Simulation summary

According to r2SCAN, an O atom (bonded to 1 In, 1 Ga and 2 Zn; 3.91 Å from the defect) at interstitial H (charge -1; as H on metal; nearest metals Ga at 1.6 Å, Ga at 2.6 Å, In at 2.7 Å, Zn at 2.9 Å and Ga at 3.0 Å) in InGaZnO4 in the amorphous state (remark: not checked against measurements; a learned potential made the glass; usually not the lowest form at this charge; without the cell's charged background, about 0.2 eV higher per unit of positive charge; with the core hole its sign may differ) has a ΔE_B(O 1s, initial state) with respect to the pristine-film O average of -0.05 eV and an initial-state O 1s core-level binding energy shift relative to the same atom in the defect-free structure of -0.19 eV.
According to r2SCAN, an O atom (of a hydroxyl; neighbours In at 2.13 Å (which has 6 O), In at 2.27 Å (6 O), In at 2.30 Å (6 O); H at 1.003 Å; 1.0 Å from the defect) at interstitial H (charge +1; as a hydroxyl; nearest metals In at 2.5 Å, In at 2.7 Å, In at 2.7 Å, In at 2.9 Å and In at 3.0 Å) in amorphous indium gallium oxide with an atomic In:Ga ratio of 3:1 (remark: not checked against measurements; a learned potential made the glass; includes a lasting rearrangement of the glass; without the cell's charged background, about 0.2 eV higher per unit of positive charge; with the core hole its sign may differ) has a ΔE_B(O 1s, initial state) with respect to the pristine-film O average of 1.05 eV and an initial-state O 1s core-level binding energy shift relative to the same atom in the defect-free structure of 1.70 eV.
At the r2SCAN level, an O atom (bonded to 1 Ga and 3 Zn; 2.71 Å from the defect) at an O vacancy holding one H (charge -1; as H on metal; the missing O was bonded to 1 In, 1 Ga and 1 Zn; nearest metals Ga at 1.8 Å, Zn at 2.1 Å, In at 2.7 Å, In at 3.0 Å and Zn at 3.0 Å) in amorphous In-Ga-Zn oxide (In:Ga:Zn = 5:1:6) (remark: not checked against measurements; a learned potential made the glass; it may ionize in a larger cell; metals trap two of the electrons, and in HSE06 such forms are almost never as stable as charge +1; includes a lasting rearrangement of the glass; without the cell's charged background, about 0.2 eV higher per unit of positive charge; with the core hole its sign may differ) shows a ΔE_B(O 1s, initial state) with respect to the pristine-film O average of 0.88 eV and an initial-state O 1s core-level binding energy shift relative to the same atom in the defect-free structure of 0.09 eV.
According to r2SCAN, an O atom (bonded to 2 In and 2 Zn; 3.80 Å from the defect) at interstitial H (charge -1; as H on metal; nearest metals In at 1.8 Å, In at 2.3 Å, In at 2.4 Å, Zn at 2.7 Å and In at 3.4 Å) in amorphous In-Ga-Zn-O (In:Ga:Zn = 5:1:3) (remark: not checked against measurements; a learned potential made the glass; usually not the lowest form at this charge; includes a lasting rearrangement of the glass; without the cell's charged background, about 0.2 eV higher per unit of positive charge; with the core hole its sign may differ) has a ΔE_B(O 1s, initial state) with respect to the pristine-film O average of 0.22 eV and an initial-state O 1s core-level binding energy shift relative to the same atom in the defect-free structure of -0.17 eV.
At the r2SCAN level, an O atom (bonded to 3 In and 1 Ga; 2.75 Å from the defect) at an O vacancy (charge 0; the missing O was bonded to 3 In; nearest metals In at 1.8 Å, In at 1.8 Å, In at 2.1 Å, Ga at 3.6 Å and Zn at 3.7 Å) in amorphous In-Ga-Zn-O (In:Ga:Zn = 3:1:2) (remark: not checked against measurements; a learned potential made the glass; with the core hole its sign may differ) shows a ΔE_B(O 1s, initial state) with respect to the pristine-film O average of 0.54 eV and an initial-state O 1s core-level binding energy shift relative to the same atom in the defect-free structure of 0.23 eV.
According to r2SCAN, an O atom (bonded to 3 Ga; 2.23 Å from the defect) at an O vacancy holding one H (charge -1; as H on metal; the missing O was bonded to 2 In and 2 Ga; nearest metals Ga at 2.0 Å, In at 2.1 Å, In at 2.2 Å, Ga at 2.2 Å and In at 3.5 Å) in amorphous In-Ga-Zn-O (In:Ga:Zn = 3:2:1) (remark: not checked against measurements; a learned potential made the glass; metals trap two of the electrons, and in HSE06 such forms are almost never as stable as charge +1; without the cell's charged background, about 0.2 eV higher per unit of positive charge; with the core hole its sign may differ) has a ΔE_B(O 1s, initial state) with respect to the pristine-film O average of 0.20 eV and an initial-state O 1s core-level binding energy shift relative to the same atom in the defect-free structure of -0.25 eV.
At the r2SCAN level, an O atom (bonded to 1 In, 1 Ga and 1 Zn; 2.85 Å from the defect) at interstitial H (charge -1; as H on metal; nearest metals Ga at 1.7 Å, Zn at 1.7 Å, Ga at 2.5 Å, Zn at 2.7 Å and Ga at 3.0 Å) in amorphous In-Ga-Zn-O (In:Ga:Zn = 1:2:1) (remark: not checked against measurements; a learned potential made the glass; usually not the lowest form at this charge; includes a lasting rearrangement of the glass; without the cell's charged background, about 0.2 eV higher per unit of positive charge; with the core hole its sign may differ) shows a ΔE_B(O 1s, initial state) with respect to the pristine-film O average of -0.49 eV and an initial-state O 1s core-level binding energy shift relative to the same atom in the defect-free structure of 0.21 eV.
According to r2SCAN, an O atom (neighbours In at 2.01 Å (which has 6 O), In at 2.08 Å (5 O), In at 2.10 Å (5 O); 2.43 Å from the defect) at interstitial H (charge -1; as H on metal; nearest metals In at 1.8 Å, In at 1.9 Å, In at 3.2 Å, In at 3.3 Å and In at 3.4 Å) in amorphous In2O3 (remark: not checked against measurements; a learned potential made the glass; usually not the lowest form at this charge; includes a lasting rearrangement of the glass; without the cell's charged background, about 0.2 eV higher per unit of positive charge; with the core hole its sign may differ) has a ΔE_B(O 1s, initial state) with respect to the pristine-film O average of -0.60 eV and an initial-state O 1s core-level binding energy shift relative to the same atom in the defect-free structure of -0.89 eV.
At the r2SCAN level, an O atom (bonded to 2 Ga and 1 Zn; 3.70 Å from the defect) at an O vacancy holding one H (charge -1; as H on metal; the missing O was bonded to 2 Ga and 2 Zn; nearest metals Ga at 1.4 Å, Ga at 1.7 Å, Ga at 2.1 Å, Ga at 3.0 Å and Ga at 3.6 Å) in amorphous gallium zinc oxide with an atomic Ga:Zn ratio of 5:1 (remark: not checked against measurements; a learned potential made the glass; metals trap two of the electrons, and in HSE06 such forms are almost never as stable as charge +1; without the cell's charged background, about 0.2 eV higher per unit of positive charge; with the core hole its sign may differ) shows a ΔE_B(O 1s, initial state) with respect to the pristine-film O average of -0.38 eV and an initial-state O 1s core-level binding energy shift relative to the same atom in the defect-free structure of 0.09 eV.
According to r2SCAN, an O atom (bonded to 1 In and 3 Zn; 2.87 Å from the defect) at interstitial H (charge +1; as a hydroxyl; nearest metals Ga at 2.4 Å, Zn at 2.6 Å, Zn at 2.7 Å, Zn at 2.8 Å and Ga at 3.2 Å) in amorphous In-Ga-Zn oxide (In:Ga:Zn = 1:3:6) (remark: not checked against measurements; a learned potential made the glass; without the cell's charged background, about 0.2 eV higher per unit of positive charge; with the core hole its sign may differ) has a ΔE_B(O 1s, initial state) with respect to the pristine-film O average of 0.16 eV and an initial-state O 1s core-level binding energy shift relative to the same atom in the defect-free structure of -0.03 eV.
According to r2SCAN, an O atom (bonded to 1 In and 2 Ga; 3.50 Å from the defect) at interstitial H (charge -1; as a hydroxyl; nearest metals Zn at 2.4 Å, Zn at 2.5 Å, In at 2.8 Å, In at 2.9 Å and In at 2.9 Å) in amorphous In-Ga-Zn-O (In:Ga:Zn = 2:2:1) (remark: not checked against measurements; a learned potential made the glass; metals trap two of the electrons, and in HSE06 such forms are almost never as stable as charge +1; includes a lasting rearrangement of the glass; without the cell's charged background, about 0.2 eV higher per unit of positive charge; with the core hole its sign may differ) has a ΔE_B(O 1s, initial state) with respect to the pristine-film O average of 0.20 eV and an initial-state O 1s core-level binding energy shift relative to the same atom in the defect-free structure of 0.04 eV.
According to r2SCAN, an O atom (bonded to 3 In and 1 Ga; 3.00 Å from the defect) at interstitial H (charge -1; as a hydroxyl; nearest metals In at 2.4 Å, In at 2.5 Å, In at 2.9 Å, Ga at 2.9 Å and Ga at 3.3 Å) in amorphous In-Ga-Zn-O (In:Ga:Zn = 3:1:1) (remark: not checked against measurements; a learned potential made the glass; metals trap two of the electrons, and in HSE06 such forms are almost never as stable as charge +1; without the cell's charged background, about 0.2 eV higher per unit of positive charge; with the core hole its sign may differ) has a ΔE_B(O 1s, initial state) with respect to the pristine-film O average of 0.93 eV and an initial-state O 1s core-level binding energy shift relative to the same atom in the defect-free structure of 0.06 eV.
At the r2SCAN level, an O atom (bonded to 1 In, 1 Ga and 2 Zn; 2.84 Å from the defect) at an O vacancy (charge +2; the missing O was bonded to 1 In, 1 Ga and 2 Zn; nearest metals Zn at 2.4 Å, In at 2.5 Å, Zn at 2.7 Å, Zn at 2.9 Å and Ga at 3.0 Å) in amorphous In-Ga-Zn-O (In:Ga:Zn = 1:1:2) (remark: not checked against measurements; a learned potential made the glass; includes a lasting rearrangement of the glass; without the cell's charged background, about 0.2 eV higher per unit of positive charge; with the core hole its sign may differ) shows a ΔE_B(O 1s, initial state) with respect to the pristine-film O average of 0.07 eV and an initial-state O 1s core-level binding energy shift relative to the same atom in the defect-free structure of -0.01 eV.
At the r2SCAN level, an O atom (bonded to 2 In and 2 Zn; 2.94 Å from the defect) at an O vacancy holding one H (charge -1; as H on metal; the missing O was bonded to 3 In and 1 Ga; nearest metals In at 1.6 Å, In at 1.7 Å, In at 2.5 Å, In at 3.3 Å and In at 3.4 Å) in amorphous In-Ga-Zn-O (In:Ga:Zn = 4:1:1) (remark: not checked against measurements; a learned potential made the glass; it may ionize in a larger cell; metals trap two of the electrons, and in HSE06 such forms are almost never as stable as charge +1; without the cell's charged background, about 0.2 eV higher per unit of positive charge; with the core hole its sign may differ) shows a ΔE_B(O 1s, initial state) with respect to the pristine-film O average of -0.23 eV and an initial-state O 1s core-level binding energy shift relative to the same atom in the defect-free structure of -0.20 eV.
According to r2SCAN, an O atom (bonded to 2 Ga and 2 Zn; 3.06 Å from the defect) at interstitial H (charge -1; as a hydroxyl; nearest metals Ga at 2.3 Å, Ga at 2.4 Å, Zn at 2.6 Å, Zn at 2.6 Å and Zn at 2.6 Å) in amorphous In-Ga-Zn-O (In:Ga:Zn = 2:1:1) (remark: not checked against measurements; a learned potential made the glass; it may ionize in a larger cell; metals trap two of the electrons, and in HSE06 such forms are almost never as stable as charge +1; without the cell's charged background, about 0.2 eV higher per unit of positive charge; with the core hole its sign may differ) has a ΔE_B(O 1s, initial state) with respect to the pristine-film O average of 0.83 eV and an initial-state O 1s core-level binding energy shift relative to the same atom in the defect-free structure of -0.13 eV.
According to r2SCAN, an O atom (bonded to 4 In; 3.79 Å from the defect) at an O vacancy holding two H (charge 0; as two H on metals; the missing O was bonded to 3 In and 1 Zn; nearest metals In at 2.1 Å, In at 2.2 Å, Zn at 2.3 Å, In at 3.1 Å and In at 3.2 Å) in amorphous In-Ga-Zn-O (In:Ga:Zn = 10:1:1) (remark: not checked against measurements; a learned potential made the glass; with the core hole its sign may differ) has a ΔE_B(O 1s, initial state) with respect to the pristine-film O average of 0.45 eV and an initial-state O 1s core-level binding energy shift relative to the same atom in the defect-free structure of -0.29 eV.